DFT results

According to ωB97X-D3(BJ), the gas-phase silylation CrO2Cl2 + SiH2Cl2 → CrO2(SiHCl2)Cl + HCl (remark: a species has a lower, rearranged form) has a r_Cr–Si (new bond in product 1) of 2.37 Å, a Cr–Si Mayer bond order in the first product (new bond) of 0.79 and a Hirshfeld charge of Cr in the first product of 0.58 e.